| Compound | Symmetry | Method | Result |
|---|---|---|---|
| tetragonal ScMg₂Ru intermetallic | P4mm | DFT-r2SCAN | mean atoms-in-molecules (AIM) charge on Sc 1.36 e; mean atoms-in-molecules (AIM) charge on Mg 0.68 e; mean atoms-in-molecules (AIM) charge on Ru -2.71 e |
| CsBi(SeO4)2 | R-3 | r2SCAN shifted to the HSE06 gap with spin–orbit coupling | long-wavelength refractive index 1.80; optical permittivity ε_opt 3.24; refractive index at 589 nm 1.84; long-wavelength refractive-index anisotropy 0.019; Δn(589 nm) 0.021; Abbe number V_d 26 |